DFT results

| Formula | Symmetry | Functional | E<sub>g</sub> (r2SCAN+SOC) [eV] |
|---|---|---|---|
| C<sub>3</sub>H<sub>5</sub>N<sub>5</sub>O | P2<sub>1</sub>/c | r2SCAN + spin-orbit coupling | 3.96 |